{"formula": "threefold-coordinated F next to Mg in HfO2 at Δμ(O) = −3 eV", "xc": "VASP (PBEsol, Makov-Payne)", "thermal trap depth (1st electron) [eV]": 0.000, "E_rel (first electron) [eV]": 0.000, "BE [eV]": 1.02}